Calculated properties

AgInTe2 in I-42d, Gd substituting for Ag, 1 in 8 by PET-OMat-S (machine-learned potential) → energy of substitution -1.44 eV
Zr5Ga4 in P63/mcm, Pb substituting for Ga (8-fold site), 1 in 16 by PBEsol → energy of substitution 1.57 eV
trigonal Pb6STe5 in P-3m1, #164, Cu replacing Pb (Cu_{Pb}) (site 2 of 3), 1 out of 24 by r²SCAN (remark: doubtful) → energy of substitution 1.75 eV
trigonal V2TiHf2S10 in P-3m1, #164, Fe replacing vanadium (Fe_{V}), 1 out of 6 by r2SCAN+rVV10 → energy of substitution 2.10 eV